According to r²SCAN, Ge2TeO6 [P-31m, No. 162] (remark: without LO-TO splitting) has a top optical phonon of 698 cm-1.